## sodium barium oxide (Na4BaO3) [Cc]
r2SCAN results
volume: 17.8 Å³/atom

## Mg8Ir2Bi3 [Cmmm]
r2SCAN results
volume: 22.9 Å³/atom